Computed values

| formula | case | theory | remark | result |
|---|---|---|---|---|
| bare Rh(111) surface | C atom (bonded to 3 H and C; one of 2 alike) of intact adsorbed iPrOH, surface coverage 1.01 nm⁻² | RPBE ΔSCF on r2SCAN+rVV10 geometries | - | binding energy Eb of the carbon 1s level with respect to the Fermi energy after calibration to one experimental line 284.56 eV |
| Sc2O3 in the amorphous state | reaction Sc-O + H2O → Sc-OH + H-O of one molecule with one Sc-O bond, in the product formed at one 2.02 Å bond chosen for its low-lying saddle point, between the attacked Sc (bonded to 6 O) and the leaving O (bonded to 3 Sc, at 98° and 123° to the bond) | r2SCAN+rVV10 | a learned potential made the glass; other bonds change too; the attacked bond doesn't fully break | q_Bader(attacked Sc) 2.06 e; AIM charge on the departing oxygen atom -1.35 e; QTAIM charge of the molecule's O atom -1.34 e; q_Bader(transferred H) 0.63 e |